α-cristobalite SiO2
functional: SevenNet-0 (machine-learned potential)
energy relative to the C2/c structure: -9.03 meV/atom